Calculated properties

- bare TiN(100), reaction Mo(CO)6 → Mo(CO)5* + CO* at a full inhibitor layer of 1,3-dimethylimidazol-2-ylidene (bound by IMe → C5H7N2* + ½ H2; 3.4 per nm²), 1.78 nm² cell: r²SCAN+rVV10 (remark: an unconfirmed saddle; its electronic state is in doubt) TS bond length of the reacting Mo–C pair 3.07 angstrom, TS bond length of the reacting Mo–Ti pair 6.36 angstrom, TS bond length of the reacting C–Ti pair 3.39 angstrom